Calculated properties

Ti single atom on pristine 1H-phase WSe2 monolayer, free-standing; r2SCAN+rVV10 (remark: not checked against measurements; a trap on the path costs more to leave; the highest hop lies on one face, not in the crossing; assumes that the spin changes freely); barrier to pass through the sheet from where it lands: 0.75 eV
one Nb atom on free-standing pristine monolayer 1H-MoS2; HSE06+rVV10 on r2SCAN+rVV10 geometries (remark: not checked against measurements; a trap on the path costs more to leave; assumes that the spin changes freely); barrier to pass through the sheet from where it lands: 1.61 eV
single palladium atom on free-standing graphene with a divacancy whose 4 rim carbons each carry one H; RPBE on r2SCAN+rVV10 geometries (remark: not checked against measurements); barrier to pass through the sheet from where it lands: 1.45 eV
single Ni atom on a pristine graphene monolayer without a substrate; rev-vdW-DF2 on r2SCAN+rVV10 geometries (remark: not checked against measurements); barrier to pass through the sheet from where it lands: 8.19 eV
Fe adatom on free-standing monovacancy graphene (one C atom missing); RPBE on r2SCAN+rVV10 geometries (remark: not checked against measurements; an electronic state is unsure; leaving the opening costs more); barrier to pass through the sheet from where it lands: 2.71 eV
single Na adatom on a free-standing pristine GaSe monolayer; r2SCAN+rVV10 (remark: not checked against measurements); barrier to pass through the sheet from where it lands: 1.54 eV
one gallium atom on an unsupported 1T-PtS2 monolayer with two sulfur vacancies, one on each side, at the closest possible distance; rev-vdW-DF2 on r2SCAN+rVV10 geometries (remark: not checked against measurements; the empty opening is metastable; a trap on the path costs more to leave; leaving the opening costs more); barrier to pass through the sheet from where it lands: 1.14 eV
one W adatom on free-standing graphene with an isolated C vacancy at a biaxial tensile strain of 2%; HSE06+rVV10 on r2SCAN+rVV10 geometries (remark: not checked against measurements; leaving the opening costs more); barrier to pass through the sheet from where it lands: 3.58 eV
one Rh atom on free-standing monolayer 1T-HfS2 with two S vacancies, one in each face and as close as they can be; r2SCAN+rVV10 (remark: not checked against measurements; leaving the opening costs more); barrier to pass through the sheet from where it lands: 1.79 eV
lone Cd adatom on a suspended h-BN sheet, one layer thick, with a tetravacancy of one N and its three neighbours, its 6 edge atoms each saturated with one H; HSE06+rVV10 on r2SCAN+rVV10 geometries (remark: not checked against measurements); barrier to pass through the sheet from where it lands: 2.34 eV
single Cu atom on freestanding pristine monolayer 1T-PtS2; RPBE on r2SCAN+rVV10 geometries (remark: not checked against measurements); barrier to pass through the sheet from where it lands: 2.39 eV
lone niobium atom on a free-standing one-layer 1H-WS2 membrane with a small pore of two neighbouring missing S columns; rev-vdW-DF2 on r2SCAN+rVV10 geometries (remark: not checked against measurements; leaving the opening costs more); barrier to pass through the sheet from where it lands: 2.71 eV